DFT results

Zn2CuIrLu4 (#166)
functional: r2SCAN
E_form: -0.56 eV per atom

GaAlSbAs (I212121)
functional: r2SCAN
remark: doubtful: it includes the strain energy of another functional's geometry
E_form: -0.38 eV per atom